Compound; Space group; System; Method; Remark; Enthalpy of formation [eV atom⁻¹]
Ga₂In₃N₅; C2/m, No. 12; -; DFT-PBE; doubtful: it includes the strain energy of another functional's geometry; 0.2
SnSiC2; P63mc; -; DFT (LDA); doubtful: it includes the strain energy of another functional's geometry; 0.4
PtSSe₃Ti; P3m1, No. 156; -; RPBE; doubtful: it includes the strain energy of another functional's geometry; -0.6
Br₄CsI₂NaPd; I4̄m2, No. 119; -; DFT-PBE; doubtful: it includes the strain energy of another functional's geometry; -0.9
Co₃Nb₂Ta; Cm, No. 8; -; PET-OMat-S (machine-learned potential); -; 0.0
CN₂NbTa₂; Cm, No. 8; Cm ordered phase, 56% dissimilar pairs; DFT-PBE; -; -0.9
Cd₃Mg₂STe₄; Cm, No. 8; -; DFT (LDA); doubtful: it includes the strain energy of another functional's geometry; -0.6
CrN₂Nb₂W; P4mm, No. 99; -; DFT-r2SCAN; -; -0.8
2H-AlAuO₂; P6₃/mmc, No. 194; -; DFT-PBE; -; -1.9
SnZn2SeTe2; P-3m1; -; DFT-PBEsol; -; -0.3
AlIn₂N₄Sc; Fmmm, No. 69; -; DFT-PBE; -; -0.5
Co₃RuSi₈; C2/m, No. 12; -; DFT-PBE; -; -0.4
CGe₂OS; Cc, No. 9; -; MACE-MPA-0 (machine-learned potential); -; -0.2
Ge₄SSe₃; Imma, No. 74; -; r²SCAN+rVV10; doubtful: it includes the strain energy of another functional's geometry; -0.2
Cl₆Rb₂WZr; P3̄m1, No. 164; -; DFT-PBE; -; -1.3
Ta4Ru2N3; C2/m; -; DFT-r2SCAN; doubtful: it includes the strain energy of another functional's geometry; -0.7
GeSi2O6; C2; -; DFT-PBEsol; doubtful: it includes the strain energy of another functional's geometry; -2.4
AlGa₅Sb₆; P31m, No. 157; -; DFT-PBEsol; -; -0.1
GeO₅W; Pmm2, No. 25; -; DFT-PBE; doubtful: it includes the strain energy of another functional's geometry; -1.7
Ti2PtPdSi2; Pmn21; -; PET-OMat-S (machine-learned potential); -; -0.9
S₃TeW₂; Imm2, No. 44; -; DFT (LDA); doubtful: it includes the strain energy of another functional's geometry; -0.9
Al₅CuRu₄; P6̄m2, No. 187; -; DFT-PBE; doubtful: it includes the strain energy of another functional's geometry; -0.4
Br₃Cl₃Cs₂Ge₂; Cm, No. 8; -; DFT-PBE; doubtful: it includes the strain energy of another functional's geometry; -1.2
Ni2PAs; Amm2; Amm2 order with 61% unlike pairs; MACE-MPA-0 (machine-learned potential); -; -0.3